{"formula": "VW2Si6", "sg": "I4/mmm", "case": "(110) surface, 6.7 Å film", "xc": "DFT (PBEsol)", "surface energy per unit area [J m⁻²]": 2.5}